PBEsol gives a silver-on-copper substitution (site 3 of 3) in NiCu₂Zn₃ (P3̄m1) (on 1 of 12 sublattice sites) a ΔE_sub of 0.4 eV.